Calculated properties

antiperovskite Co3MgC; r²SCAN; theoretical band gap Eg: 0.00 eV
Sr2AlGeRu2O10 in P2/c; HSE06; mean altermagnetic spin-splitting energy calculated with the HSE06 hybrid functional: 0.019 eV